Computed values

crystal; symmetry; system; measured; functional; remark; result
hafnia (HfO₂); P2₁2₁2, orthorhombic; (010) facet, 7.7 Å slab; bulk HfO2 (phase not stated): band gap 5.9 eV; HSEsol; -; computed band-gap energy 3.18 eV
GaInSeTe; P3m1, trigonal; 2D form, thickness 1 layer; -; PBE+D3(BJ); doubtful; IP 5.41 eV
K₄NiPt; R3̄m, rhombohedral; -; -; PET-OMat-S (machine-learned potential); -; "elastic stiffness coefficient c44 5.87 GPa; Hill-averaged Poisson ratio 0.332; isotropic aggregate V_P 2.407 km s⁻¹; polycrystalline transverse sound velocity 1.207 km s⁻¹; Debye temperature from elastic constants 119.5 K"
In₅Ta₆; P6₃/mmc, hexagonal; -; -; r2SCAN+rVV10; -; N(E) within ~0.4 eV of E_F 0.453 states/eV per atom
Pb₂S₃Se₃Sn₄; Pm, monoclinic; V_Pb× defect (next to 5 S and 1 Se), 24-atom host supercell; -; r2SCANh; -; "computed max. energy gap near E_F 0.685 eV; computed gap between the highest occupied and lowest unoccupied levels 0.685 eV"
MgSn2O3; P21/m; (010) surface, 8.0 Å film; -; PBE0@PBE; -; electron affinity χ 2.58 eV
GaIn₅Se₆; -; 2D form; -; revPBE; doubtful: it includes the strain energy of another functional's geometry; mixing enthalpy ΔH_mix with respect to InSe and GaSe in the same 2D structure 6.499 meV/atom
AsNb₄P₅Ta₂; Cm, monoclinic; V_Nb× defect (site 4 of 4), 36-atom host supercell; -; optB86b-vdW; -; computed gap between the highest occupied and lowest unoccupied levels 0.000 eV
NaCaLaI6; P312; -; -; GGA-PBE; -; minimum optical phonon frequency ω_min at the Γ point (imaginary modes negative) 31.89 1/cm
GST124 (GeSb₂Te₄); R3m, rhombohedral; 2D form, thickness 1 layer; -; DFT-LDA; -; computed band-gap energy 0.41 eV
Al₃As₄In; P4̄3m, cubic; -; -; GGA-PBE; -; a 5.839 Å
ZnP2; P41212; -; formation enthalpy -101.7 kJ/mol (tetragonal, 298 K); PET-OMat-S (machine-learned potential); -; formation energy -0.25 eV per atom
AsGaIn₂Sb₂; Imm2, orthorhombic; (010) facet, 6.6 Å slab; -; GGA-PBEsol; -; electron work function 4.64 eV
GeSSe; P3m1; sheet, 4 layers; -; CHGNet 0.3.0+D3(BJ) (machine-learned potential); -; cleaving energy 0.42 J/m2
Ge₂HfN₈Si₂Sn; Pm, monoclinic; -; -; PET-MAD-S 1.6 (machine-learned potential); -; formation energy -0.68 eV per atom
Sr2Fe4P3Br3; Amm2; -; -; r²SCAN; -; "N(E) within ~0.4 eV of E_F 0.396 states/eV per atom; spin polarization P close to the Fermi level -30.70 %; maximum atom-resolved spin moment 2.840 μB"
Co₆Pd; C2/m, monoclinic; (100) facet, 11.7 Å slab; -; PW91; -; electron work function 4.05 eV
C₂NbSi; P3m1, trigonal; N_C defect (site 5 of 6), 1 out of 18; -; r²SCAN; -; N(E) within ~0.4 eV of E_F 0.162 states/eV per atom
AlB6N7; R3; C substituting for N (site 2 of 3), 1 in 28; -; rVV10; -; "a 6.809 Å; c-axis length 10.04 Å; average of the 2 shortest interatomic distances from the doping site 1.494 Å; relative change in mean atomic volume 1.034 %"
SnGeSi4N8; Pm; neutral N vacancy (site 7 of 8), 28-atom cell; -; GGA-PBE; -; largest atomic shift in the host crystal 0.185 Å
magnesia (MgO); F4̄3m, cubic; (110) facet, 9.8 Å slab; MgO (rocksalt, Fm-3m): electron affinity 0.85 eV (300 K); HSE06@PBE; -; electron affinity χ 2.46 eV
CoNiSi₂; Pmm2, orthorhombic; (110) facet, 8.6 Å slab; -; GGA-PBEsol; -; electron work function 4.98 eV
BaS₂Sn; P2₁/c, monoclinic; (010) facet, 12.0 Å slab; bulk BaS2Sn (monoclinic, P21/c): band gap 2.4 eV; r²SCAN; -; computed E_g (direct) 2.180 eV
CGeSi₂; P3m1, trigonal; (112̄0) facet, 3.4 Å slab; -; r²SCAN; -; electron affinity χ 4.21 eV